HSE06+D3 run on monoclinic HfZrSeO5 in Pm, #6, -0.5% strain applied along the [010] axis finished: maximum first-shell Hf–neighbour separation r_max = 2.195 Å, average lateral strain = 0.229 %
HSE06 hybrid DFT run on HfZrSi4C6 in Cm, +1% biaxial strain in the (001) plane finished: maximum first-shell Hf–neighbour separation r_max = 2.202 Å, relative change in the (001) interplanar spacing = -1.054 %
r2SCAN meta-GGA run on HfTaV2C4 in C2/m, +3% uniaxial strain along [100] finished: maximum first-shell Hf–neighbour separation r_max = 2.267 Å, average lateral strain = -0.626 %
r2SCAN meta-GGA run on orthorhombic Ca2HfNb3Ir4 in C222, #21, at 6 GPa finished: maximum first-shell Hf–neighbour separation r_max = 2.618 Å, volume change = -3.553 %
rev-vdW-DF2 run on monoclinic Sn2HfF8 in C2/m, #12 finished: maximum first-shell Hf–neighbour separation r_max = 2.012 Å
r2SCAN meta-GGA run on monoclinic Hf3Zr2N4 in C2/m, #12, at 2.5 GPa finished: maximum first-shell Hf–neighbour separation r_max = 2.279 Å, volume change = -1.045 %
r2SCAN meta-GGA run on Hf2Nb3MoN6 in Amm2, -3% biaxial strain in the (001) plane finished: maximum first-shell Hf–neighbour separation r_max = 2.283 Å, relative change in the (001) interplanar spacing = 2.062 %
r2SCAN meta-GGA run on HfV2Ta6C6 in Immm, -1.2% biaxial strain in the (010) plane finished: maximum first-shell Hf–neighbour separation r_max = 2.203 Å, relative change in the (010) interplanar spacing = 1.049 %
r²SCAN+D3(BJ) run on TiHfZrTaSe8 in Cm, at 1 GPa finished: maximum first-shell Hf–neighbour separation r_max = 2.680 Å, volume change = -2.703 %
HSE06 hybrid DFT run on monoclinic BaHfSb2O8 in C2/m, #12, (001)-plane biaxial strain: -0.75% finished: maximum first-shell Hf–neighbour separation r_max = 2.082 Å, relative change in the (001) interplanar spacing = 0.477 %
r2SCAN meta-GGA run on HfNb2P in Cmcm, at 20 GPa finished: maximum first-shell Hf–neighbour separation r_max = 3.392 Å, volume change = -8.761 %
DFT (PBEsol) run on orthorhombic Hf4Mn in Ibam, #72, (001)-plane biaxial strain: +1% finished: maximum first-shell Hf–neighbour separation r_max = 3.491 Å, relative change in the (001) interplanar spacing = -1.163 %
HSE06 hybrid DFT run on ScHfNO2 in I212121 finished: maximum first-shell Hf–neighbour separation r_max = 2.193 Å
r2SCAN meta-GGA run on HfZrGa2 in C2, -1.5% biaxial strain in the (100) plane finished: maximum first-shell Hf–neighbour separation r_max = 2.984 Å, relative change in the (100) interplanar spacing = 0.749 %
r2SCAN meta-GGA run on orthorhombic CaPb2Hf3O9 in Cmmm, #65, at 4.5 GPa finished: maximum first-shell Hf–neighbour separation r_max = 2.050 Å, volume change = -2.337 %
r²SCAN+D3(BJ) run on monoclinic Hf2Zr3Se4Te6 in Cm, #8, -1.5% strain applied along the [100] axis finished: maximum first-shell Hf–neighbour separation r_max = 2.915 Å, average lateral strain = 0.353 %
r2SCAN meta-GGA run on monoclinic HfZrMo4O16 in C2, #5, (001)-plane biaxial strain: +0.5% finished: maximum first-shell Hf–neighbour separation r_max = 2.300 Å, relative change in the (001) interplanar spacing = -0.366 %
r2SCAN meta-GGA run on HfWO5 in Pm, -1% biaxial strain in the (001) plane finished: maximum first-shell Hf–neighbour separation r_max = 2.209 Å, relative change in the (001) interplanar spacing = 0.641 %
r²SCAN+D3(BJ) run on triclinic HfPtS4 in P1, #1, at 1.5 GPa finished: maximum first-shell Hf–neighbour separation r_max = 2.590 Å, volume change = -4.036 %
r2SCAN meta-GGA run on orthorhombic HfZrNi2Au in Cmmm, #65, (001)-plane biaxial strain: +1% finished: maximum first-shell Hf–neighbour separation r_max = 2.659 Å, relative change in the (001) interplanar spacing = -1.035 %
r2SCAN meta-GGA run on orthorhombic ordered Hf0.5Ti0.5Cr2 in Pmma, #51, -4.5% strain applied along the [100] axis finished: maximum first-shell Hf–neighbour separation r_max = 3.040 Å, average lateral strain = 1.624 %
r2SCAN meta-GGA run on triclinic HfTiMo2O10 in P-1, #2, +0.8% strain applied along the [001] axis finished: maximum first-shell Hf–neighbour separation r_max = 2.129 Å, average lateral strain = -0.116 %
r2SCAN meta-GGA run on Hf6Co4Cu5Au in Amm2, -0.8% uniaxial strain along [001] finished: maximum first-shell Hf–neighbour separation r_max = 2.592 Å, average lateral strain = 0.263 %
HSE06+D3 run on monoclinic hafnium trisulfide (HfS3) in P2_1/m, #11, +0.5% strain applied along the [010] axis finished: maximum first-shell Hf–neighbour separation r_max = 2.694 Å, average lateral strain = -0.105 %